When monoclinic ZnAl2GeN4 in Pm is calculated with HSE06, the density is 4.723 g/cm3, the avg. NN distance r_NN is 1.864 angstrom, the unit cell dimension a is 5.084 angstrom, the lattice parameter b is 3.117 angstrom, the cell parameter along the c axis is 5.503 angstrom and the β (conventional cell) is 90.04 deg.

We ran r²SCAN on LaPdPt4 in Cmmm and found that its density is 15.23 g/cm3, its avg. NN distance r_NN is 2.766 angstrom, its unit cell dimension a is 5.408 angstrom, its lattice parameter b is 9.392 angstrom, its cell parameter along the c axis is 4.404 angstrom and its mean first-shell distance at the Pt site is 2.810 angstrom.